Crystal, Symmetry, Case, Functional, Remark, Result
oxygen vacancy in low-density amorphous InGaZnO4 (5.24 g/cm³), -, "realization no. 3 of the 168-atom cell, electron chemical potential at the CBM, atomic reference ½O2", DD-PBE0, a learned potential made the glass; not checked against measurements, min. E_f over sites (charge state 0) 2.26 eV
a free-standing (011) film of 8 cation layers cut from monoclinic (P21/c) HfO2, -, "in-plane lattice relaxed, with areas as cut, bare", r2SCAN+rVV10, not checked against measurements, "mean cation Bader charge Q_B in cation layer 1 from the surface, averaged over the upper and lower faces 2.58 e; mean cation Bader charge Q_B in cation layer 2 from the surface, averaged over the upper and lower faces 2.64 e; mean cation Bader charge Q_B in cation layer 3 from the surface, averaged over the upper and lower faces 2.65 e; mean cation Bader charge Q_B in cation layer 4 from the surface, averaged over the upper and lower faces 2.65 e"
the gas-phase dissociation POF → PF + O, -, -, B2GP-PLYP-D3(BJ)//ωB97X-D3(BJ), not checked against measurements, bond dissociation energy at 0 K 6.93 eV
orthorhombic Hf0.5Zr0.5O2(100) on amorphous SiO2, -, Si atom (bonded to 3 O at 1.65 to 1.75 Å and 1 Hf at 2.68 Å; 1.4 Å from the defect's centre; 0.3 Å into the amorphous SiO2 from the interface) at an O vacancy (charge -2; 0.3 Å into the orthorhombic Hf0.5Zr0.5O2 from the interface) in a stack, HSE06 ΔSCF, atoms' shifts narrowly missed their lab check; one small model of the interface; the alloy is an ordered stand-in; the frozen core made Si's shifts 12% too large in test molecules, ΔE_B(Si 2p) relative to the same atom in the defect-free system -2.34 eV
clean (0001) facet of α-phase Al2O3, -, "ordered monolayer of the carboxylic acid C9H18O2 (R-COOH → RCOO* + H*, R = octyl, H* on a surface anion), 2.56 molecules/nm², 1 per cell", r2SCAN+rVV10 on rev-vdW-DF2 geometries, this kind of calculation missed its lab check; such changes were mostly too negative, "change in work function after coating, taken as the vacuum-level step with band bending neglected -1.21 eV"
silicon carbide, P63mc, "interstitial hydrogen at the basal 90° Shockley partial with an carbon core, 4H polytype, Burgers vector 1/3⟨1-100⟩, line along ⟨11-20⟩, glide plane (0001), core structure: glide set, with the double-period reconstruction, one defect per 12.3 Å of line", r2SCAN, not checked against measurements, core-site defect level (0/-1) above bulk E_v 1.69 eV; Fermi level above the bulk VBM at which the defect in the bulk changes between charge states +1 and -1 1.35 eV
amorphous 4:1:1 indium-gallium-zinc oxide, -, "O atom (neighbours In at 2.06 Å (which has 5 O), In at 2.12 Å (5 O), In at 2.14 Å (5 O); 2.24 Å from the defect) at an O vacancy (charge +2; the missing O was bonded to 4 In; nearest metals In at 2.3 Å, In at 2.3 Å, In at 2.5 Å, In at 2.6 Å and Ga at 3.7 Å)", r2SCAN with half a core hole, such values missed their lab check; a learned potential made the glass, "E_onset(with defect) − E_onset(without defect) for the same atom's O K-edge absorption -0.09 eV; O K-edge XANES centroid shift (same atom, with defect minus without) -0.22 eV"
gas-phase reaction WOCl4(OMe2) → WOCl4 + Me2O, -, -, a collision-limit estimate on PBE0-D3(BJ), not checked against measurements, upper-limit estimate of log10(k_∞ / s⁻¹) at T = 200 °C 11.4; upper-limit estimate of log10(k_∞ / s⁻¹) at T = 300 °C 12.5
gas-phase reaction cyclo[C(CH(CH3)2)CH2CH2CH(CH3)CH2CH] → cyclo[C(CH(CH3)2)CHCH2CH(CH3)CHCH] + H2, -, -, r2SCAN+rVV10//PBE0-D3(BJ), not checked against measurements, Δ_rH(298 K) 116.5 kJ mol⁻¹
gas-phase PF3⁺ formation via e⁻ + Ni(CO)2(PF3) → Ni(CO)2 + PF3⁺ + 2e⁻, -, -, r2SCAN-D4//ωB97X-D3(BJ), not checked against measurements, "E_th (thermochemical, 0 K) 12.51 eV"
a-InGaO (In:Ga = 1:1), -, "O atom (neighbours Ga at 1.88 Å (which has 4 O), In at 2.12 Å (6 O), In at 2.25 Å (6 O); 1.91 Å from the defect) at an O vacancy (charge +1; the missing O was bonded to 1 In and 2 Ga; nearest metals Ga at 1.7 Å, Ga at 2.0 Å, In at 2.3 Å, In at 3.5 Å and In at 3.5 Å)", LAK on r2SCAN geometries, a learned potential made the glass; this form is never the stable one in HSE06, s-orbital spin population in the atom's PAW sphere 0.008 electrons; p contribution to the atom's net spin in its projector augmented-wave (PAW) sphere 0.082 electrons
bare Ru(0001) versus amorphous SiO2 with 4.1 OH per nm², -, "initial uptake of (1-ethyl-1,4-cyclohexadiene)(ethylbenzene)ruthenium after the inhibitor trimethoxy(propyl)silane (100 Pa; a layer with a one-molecule gap in each cell wherever it stays), precursor at 10 Pa", transition-state theory on rev-vdW-DF2//r2SCAN+rVV10 (no better than guessing on published processes), "this method missed its lab check on sticking probabilities; first steps on ideal surfaces, not a film's selectivity; one patch of a glass that a learned potential made; the limits are for a further step that takes 1 s or no time; the reference surface relaxed to a lower form; the slab has a lower form; this approach missed its lab check on selectivity; uptake on Ru(0001) may be too high; uptake on SiO2 is rough", "lower bound on the uptake rate on Ru(0001) relative to that on SiO2 at 150 °C, as log10 0.5; lower bound on the uptake rate on Ru(0001) relative to that on SiO2 at 250 °C, as log10 1.4; lower bound on the uptake rate on Ru(0001) relative to that on SiO2 at 350 °C, as log10 1.9; upper bound for the uptake rate on Ru(0001) relative to that on SiO2, as log10, at 150 °C 6.6; upper bound for the uptake rate on Ru(0001) relative to that on SiO2, as log10, at 250 °C 9.2; upper bound for the uptake rate on Ru(0001) relative to that on SiO2, as log10, at 350 °C 9.1"